Simulation summary

Sr₂GeO₄ (P2₁/c), F atom occupying an O lattice site (F(O)), site 4e at 0.14 0.17 0.14, in the growth that favours it most
functional: r2SCAN with HSE06 band edges
formation energy with Fermi level in mid gap: 0.54 eV

In₃SeS₃(100) surface (I4̄3m), terminated by In₃SeS₂ over S
functional: DFT (r2SCAN)
outer atoms move out from slab middle (Se): 0.79 Å
outer atoms move out from slab middle (S): 0.02 Å

Hf₂N₂S(101) surface (Immm), terminated by Hf over N
functional: DFT (r2SCAN)
surface energy: 1.50 J/m²

smirnite (Bi₂O₅Te), Te interstitial (Teᵢ)
functional: r2SCAN+rVV10 with HSE06 band edges
transition level above valence band (+4/0): 1.91 eV
transition level below conduction band (+4/0): 1.23 eV

InAgTeS (Cc), Mg atom occupying an In lattice site (Mg(In)), in the growth that favours it most
functional: r2SCAN+rVV10 with HSE06 band edges
formation energy with Fermi level in mid gap: 0.93 eV

CuSr₂O₂Br (R3̄m), antisite Br on the O sublattice (Br(O)), in the growth that favours it most
functional: r2SCAN with HSE06 band edges
formation energy with Fermi level in mid gap: 2.53 eV

Ge7Si25 (P1), (001) surface, ending in GeSi3 over GeSi3 and 4 Si, from the bulk band edges
functional: hybrid DFT (HSE06)
electron affinity: 4.25 eV

tantalum arsenide TaAs (I4₁md), dilute Al solute
functional: DFT (r2SCAN)
remark: it replaces As
heat of solution at saturation: 1.93 eV
change of volume: 2.1 Å³ per solute atom

ilmenite-type NbLiO₃ (R3̄), O interstitial (Oᵢ)
functional: r2SCAN with HSE06 band edges
zero phonon line (hole capture at charge -2): 3.34 eV
relaxation energy (hole capture at charge -2): 1.41 eV
mean phonon energy (hole capture at charge -2): 54 meV
lower bound on the Huang Rhys factor (hole capture at charge -2): 26.3
classical barrier to nonradiative capture (hole capture at charge -2): 0.66 eV
emission peak if radiative (hole capture at charge -2): 1.93 eV

rubidium manganese hydride Rb₃MnH₅ (I4/mcm), (100) slab, terminated by Rb over 2 H
functional: DFT (r2SCAN)
tensile surface stress averaged over directions: 0.1 N/m

AuGeAs (C2), interstitial H atom (Hᵢ)
functional: hybrid DFT (HSE06)
transition level above valence band (+1/0): 0.45 eV
transition level below conduction band (+1/0): 0.00 eV

FeInO₃ (R3̄c), random alloy
functional: hybrid DFT (HSE06)
calculated band gap: 3.52 eV

ordered Cd₀.₇₅Zn₀.₂₅Te (I4̄2m), antisite Te on the Cd sublattice (Te(Cd)), site 4d at 0 0.5 0.25
functional: r2SCAN+rVV10 with HSE06 band edges
transition level above valence band (+2/+1): 0.13 eV
transition level below conduction band (+2/+1): 1.58 eV
transition level above valence band (+1/0): 0.48 eV
transition level below conduction band (+1/0): 1.23 eV
transition level above valence band (0/-1): 1.37 eV
transition level below conduction band (0/-1): 0.34 eV

2H-CuInO2 (P63/mmc), In on Cu's site
functional: r2SCAN with HSE06 band edges
remark: further charges may be stable
unpaired electrons (charge +2): 0.00
unpaired electrons (charge +1): 1
unpaired electrons (charge 0): 0.00

Na2PdO3 (C2/m), (131) surface, ending in O over Na2PdO, from the bulk band edges
functional: DFT (r2SCAN)
ionization potential: 4.83 eV

strontium aluminum oxide SrAl₄O₇ (C2/c), Sm atom occupying a Sr lattice site (Sm(Sr))
functional: r2SCAN with HSE06 band edges
remark: further charges may be stable; 4f levels left out
transition level above valence band (+1/0): 4.99 eV
transition level below conduction band (+1/0): 0.56 eV